[PBE0@PBE] HfSiC₂ (112̄0) surface [R3m, No. 160], 9.9 Å thin film: E_vac − E_CBM = 2.3 eV
[PBE] CdZnW₂O₈ [P2, No. 3]: theoretical largest energy gap near the Fermi level = 2.925 eV, theoretical energy separation between the highest filled and lowest empty states = 2.925 eV